TaCu (space group P4/mmm) / r2SCAN / density of states within about 0.2 eV of the Fermi energy: 0.825 states/eV per atom / ⟨vF⟩: 4.982 10⁵ m/s
Nb3Sb2 (space group R-3m) / WC / calculated bandgap energy: 0.00 eV
ScPdSn (space group P-62m), uniaxially strained by -2% along [0001] / LAK / calculated bandgap energy: 0.00 eV
Cd4SnSe5 (space group R-3m) / MACE-MPA-0 (machine-learned potential) / ΔEf: -0.48 eV atom⁻¹
TlAlPAs (space group I41md) / r2SCAN / calculated bandgap energy: 0.00 eV
CoPt3Ni4 (space group C2/m) / HSE06 / calculated bandgap energy: 0.00 eV
Mn2Co5Pt (space group P4mm) / PBEsol / V/N: 11.7 Å^3/atom
NbWMn4 (space group P-3m1), biaxially strained by +1% in the (0001) plane / r2SCAN / elastic strain energy: 3.471 meV atom⁻¹ / half-trace of the in-plane stress tensor (compression negative): 4.592 GPa
ordered Y2Ga0.5In0.5N3 (space group C2/m) / r2SCAN / V/N: 13.6 Å^3/atom
ordered Mo0.75W0.25O3 (space group Cm), biaxially strained by +3% in the (001) plane / LDA (remark: doubtful) / harmonic mean of the directional hole effective masses: 1.856 m_0
MnP-type MoAs (space group Pnma) / PET-OMAD-S (machine-learned potential) / V/N: 15.9 Å^3/atom
HfSn2S2Se4 (space group Cm) / r²SCAN+D3(BJ) / ΔEf: -0.85 eV atom⁻¹
CuNbN2 (space group R-3m) / r2SCAN / ΔEf: -0.58 eV atom⁻¹
CdAu2Ga (space group P6_3/mmc) / WC (remark: doubtful: it includes the strain energy of another functional's geometry) / ΔEf: -0.22 eV atom⁻¹
Na2TlFeO4 (space group P2/m) / MS-B86bl / magnetic moment: 0.00 μB per atom
VNb3C2N2 (space group P3m1) / HSE06 / ΔEf: -0.72 eV atom⁻¹